Simulation summary

the reaction SiF3CH3* → SiF2CH3* + F* on Si-terminated C54-TiSi2(111) was studied in rev-vdW-DF2, where its breaking Si-F bond distance at the TS equals 1.77 angstrom, its magnitude of the TS imaginary frequency with the slab atoms held fixed equals 64 cm-1, its net adsorbate charge at the transition state from Bader analysis equals -0.35 e and its ZPE difference between transition state and initial state equals -0.03 eV.

the reaction SiF2N(CH3)2* → SiFN(CH3)2* + F* on Si-terminated Mo3Si(110) was studied in rev-vdW-DF2, where its breaking Si-F bond distance at the TS equals 2.45 angstrom, its magnitude of the TS imaginary frequency with the slab atoms held fixed equals 92 cm-1, its net adsorbate charge at the transition state from Bader analysis equals -0.97 e and its ZPE difference between transition state and initial state equals -0.04 eV.